Crystal	Case	Theory	Remark	VBM position of the slab on the absolute vacuum scale [eV]	LUMO energy of the slab with respect to the vacuum level [eV]
H-adsorbed Si(100) (θ = 5.1 H/nm², clean starting surface: p(2×2), buckled dimers)	A = 1.18 nm² per surface cell	r²SCAN+rVV10	this method missed its lab check on level shifts	-5.16	-4.13